DFT results

DFT (r2SCAN) run on HfO2 (hafnium oxide) [Pca21], F_{O}-Vac_{O} complex finished: metastable (1-/2-) thermodynamic transition level above the valence band edge = 4.54 eV, metastable (2-/3-) thermodynamic transition level above the valence band edge = 4.49 eV
hybrid DFT (HSE06) run on monoclinic zirconia, Si_{Zr}-O_{i} complex finished: metastable (0/1-) thermodynamic transition level above the valence band edge = 2.80 eV, metastable (0/1-) thermodynamic transition level below the conduction band edge = 2.41 eV, metastable (1-/2-) thermodynamic transition level above the valence band edge = 2.00 eV, metastable (1-/2-) thermodynamic transition level below the conduction band edge = 3.21 eV